LiGa2BrCl6 (C2)
functional: r2SCAN+rVV10
shear modulus: 5.1 GPa
Young's modulus: 13 GPa

cubic NaThReH6 (F-43m)
functional: r²SCAN
total magnetic moment per atom: 0.0 μB/atom

cubic ordered Sr0.5Ca0.5Al2 (F-43m)
functional: r²SCAN
total magnetic moment per atom: 0.0 μB/atom

tetragonal CaSnP2 (I-42d)
functional: HSE06
calculated energy band gap: 2.0 eV

monoclinic Ca2WPN5 (Cc)
functional: G0W0 from r2SCAN, before the exciton
calculated Eg (G0W0, no excitonic correction): 3.84 eV

tetragonal K2HgGeO4 (I-4)
functional: r2SCANh
formation energy from the elements: -1.5 eV atom⁻¹

monoclinic SrZrSiO5 (C2/c)
functional: r²SCAN
average sound velocity vm: 3.85 km/s
maximum sound velocity over all directions: 8.36 km/s
lowest elastic wave velocity along any direction: 2.14 km/s
polycrystalline specific acoustic impedance ρv_L: 29.2 MRayl
minimum lattice thermal conductivity at 300 K (Cahill model): 1.12 W/m-K

MgV3O4 (P4/mmm)
functional: r2SCAN+U
site magnetic moment (max.): 2.19 Bohr magnetons
magnetization: 0.00 T
lowest energy among non-FM spin configurations, referenced to FM: -287 meV per magnetic atom

V3O7 (P1)
functional: r²SCAN
ρ_calc: 3.50 g/cm3
formation energy ΔEcp relative to the most competing phases: 15 meV/atom
cohesive energy Ec: 5.90 eV atom⁻¹
lab value: V3O7 (C2/c): density 3.46 g/cm³ (single crystal, macroscopic density)

orthorhombic BiCuSeBr2 (Cmcm), non-spin-polarized
functional: HSE06+D3
formation energy from the elements: -0.5 eV atom⁻¹

RbCo2F7 (P2/c)
functional: r2SCAN+U
calculated direct band gap: 2.49 eV

hexagonal NbSeCl (P6_3mc)
functional: r2SCAN+rVV10
mean atomic volume: 21 Å^3/atom